First-principles data

Calculations on Gd5Fe2B6 (R-3m) with r²SCAN yield a site moments (Fe) of -1.71 μB.
Calculations on CsNpPuO6 (C2/m) with r²SCAN yield a site moments (Pu) of 2.73 μB.
Calculations on HgMnSbI6 (P312) with r²SCAN+U+rVV10 yield a site moments (Hg) of -0.22 μB and a site moments (Mn) of 4.58 μB.
Calculations on Cs₃S₆Sc₂U (C2/m) with r²SCAN+rVV10 yield a site moments (Sc) of 0.07 μB and a site moments (U) of 2.45 μB.
With r²SCAN, we obtain for Co₅Ni₄Pt₄ (I4/m) a site moments (Ni) of 0.88 μB and a site moments (Pt) of 0.35 μB.
Calculations on AsBa₂Sr (R3m) with r²SCAN+rVV10 yield a site moments (Sr) of 0.14 μB.
Calculations on CoFeAlO4 (P4122) with r²SCAN+U yield a site moments (Co) of -2.48 μB and a site moments (Fe) of 4.00 μB.
With r²SCAN, we obtain for CaO₆RhY₂ (P2₁/c) a site moments (Rh) of 0.54 μB.
With r²SCAN, we obtain for CrS₆Sc₂Zr (R3) a site moments (Cr) of 3.24 μB and a site moments (Zr) of 0.17 μB.
Calculations on IrMgO₆Yb₂ (R3̄) with r²SCAN yield a site moments (Yb) of 0.73 μB, a site moments (Ir) of 0.66 μB and a site moments (O) of 0.10 μB.
With r²SCAN, we obtain for Y2MgFe2 (Cmmm) a site moments (Y) of -0.24 μB, a site moments (Mg) of -0.05 μB and a site moments (Fe) of 2.64 μB.
Calculations on Cl₆InPbPu (P3̄1c) with r²SCAN+U yield a site moments (Pu) of 4.72 μB.
With r²SCAN, we obtain for Co7Ni (Fm-3m) a site moments (Ni) of 0.74 μB.
Calculations on AmFe₂LaO₆ (Pmn2₁) with r²SCAN+U yield a site moments (Am) of 5.43 μB.
Calculations on FeMnSb (Pnma) with r²SCAN yield a site moments (Sb) of -0.06 μB.
Calculations on CGeTiV (P6₃mc) with r²SCAN yield a site moments (V) of 0.39 μB and a site moments (C) of -0.03 μB.